ZnIn$_2$SnN$_4$ in Pmn2$_1$ was studied in DFT (r2SCAN), where its net magnetic moment equals 0.00 μB per atom.
molybdenum trioxide (MoO$_3$) in P2$_1$ was studied in DFT (r2SCAN), where its shear modulus equals 42 GPa and its Young's modulus equals 89 GPa.
Pb$_4$Bi$_2$Te in R$\bar{3}$m was studied in DFT (r2SCAN), where its formation energy equals -0.12 eV per atom.
Within DFT (r2SCAN), NiCuAl2 in Fm-3m is found to have a phonon-limited resistivity at 300 K along the best direction in r2SCAN of 5.30 μΩ cm, a ratio of the highest to the lowest resistivity by direction in r2SCAN of 1.00, a phonon-limited resistivity at 77 K by Ziman's formula in r2SCAN of 0.76 μΩ cm, a rise of the phonon-limited resistivity with temperature at 300 K in r2SCAN of 0.373 % per K, a Drude lifetime of the electrons at 300 K in r2SCAN of 17.5 fs and a plasma energy in r2SCAN of 7.26 eV.
Within DFT (r2SCAN), NiGa$_{12}$O$_{19}$ in P1 is found to have a shear modulus of 78 GPa and a Young's modulus of 205 GPa.
ordered Ba$_3$V$_2$Se$_{0.5}$S$_{7.5}$ in Cc was studied in DFT (r2SCAN), where its formation energy equals -1.68 eV per atom.
thallium tetrafluoroaluminate (TlAlF$_4$) in P4/mmm was studied in hybrid DFT (HSE06), where its calculated least direct gap equals 5.57 eV.
Au$_2$SbAsTe$_2$ in Cc (temperature: 600, bands: hse06, carriers: holes, doping: 19) was studied in perturbation theory (r²SCAN), where its electronic permittivity, as AMSET was given it equals 34.0.
patronite vanadium tetrasulfide was studied in DFT (r2SCAN), where its largest atomic moment equals 0.97 μB, its magnetisation equals 0.00 T and its lead of parallel spins over the best other order equals -123 meV per magnetic atom.
Within DFT (r2SCAN), V$_6$GaSi in Pm$\bar{3}$ is found to have a volume of 13.1 Å³ per atom.
Within hybrid DFT (HSE06), ScTi$_4$Ni$_4$CuGe$_5$ in Imm2 is found to have a calculated band gap of 0.44 eV.
Cs$_3$In$_5$F$_{12}$ in Im$\bar{3}$m was studied in r²SCAN+rVV10, where its density equals 5.33 g/cm³, its energy above competing phases equals 207 meV/atom, its cohesive energy equals 3.80 eV/atom and its states at Fermi level equals 0.19 per eV per atom.